slab model of the tetragonal HfO₂ (112) surface (P42/nmc, free-standing, 8 cation layers), indexed on a 3.6 × 3.6 × 5.2 Å cell, with 1 × (3 O replaced by 2 N) on each face per 36 Å² cell
functional: r²SCAN+rVV10
remark: not checked against measurements; the film left that phase as it relaxed, and what it became depends on the search
average metal–oxygen bond distance for O bonded to 3 cations on the side with the lower vacuum level: 2.13 angstrom
average Bader charge of 3-fold cation-coordinated oxygen at the lower-vacuum-level surface: -1.33 e

free-standing (011) slab of monoclinic (P21/c) Hf₀.₅Zr₀.₅O₂ with 8 cation layers, Hf and Zr in alternate planes, with 2 H2O taken up on each face per 38 Å² cell
functional: r²SCAN+rVV10
remark: not checked against measurements; sensitive to the arrangement of H
mean cation–O bond length for 3-coordinate O on the higher-vacuum-level side: 2.09 angstrom
average Bader charge of O bonded to 3 cations at the surface with the higher vacuum level: -1.31 e
mean bond length of OH with 1 nearest-neighbour cation at the face of higher vacuum energy: 1.99 angstrom
mean Bader charge on OH coordinated to 1 cation on the higher-vacuum-level side: -0.67 e
mean bond length of OH with 2 nearest-neighbour cations at the face of higher vacuum energy: 2.14 angstrom
atoms-in-molecules (AIM) charge averaged over OH species bonded to 2 cations on the face with the higher-lying vacuum level: -0.67 e

vacuum-separated ZrO₂ (011) slab containing 8 cation planes and constructed from the non-centrosymmetric orthorhombic structure (space group Pca2_1), polar axis c, with 2 × (OH⁻ added on the positive face and H⁺ added on the negative face) per 38 Å² cell
functional: r²SCAN+rVV10
remark: not checked against measurements
average M–O_3c bond length on the positive polar face: 2.12 angstrom
mean Bader partial charge on oxygen atoms bridging 3 cations at the face toward which the polarization points: -1.30 e
⟨d(M–OH)⟩ for μ_2-OH on the P+ face: 2.28 angstrom
average net Bader charge of 2-fold cation-coordinated OH at the positive polar surface: -0.73 e

a free-standing (001) film of 6 cation layers cut from brookite (Pbca) TiO2, indexed on a 9.2 × 5.4 × 5.1 Å cell, with 2 × (O replaced by 2 F) on each face per 50 Å² cell
functional: r²SCAN+rVV10
remark: not checked against measurements
average metal–oxygen bond distance for O bonded to 3 cations on the side with the lower vacuum level: 1.97 angstrom
average Bader charge of 3-fold cation-coordinated oxygen at the lower-vacuum-level surface: -1.16 e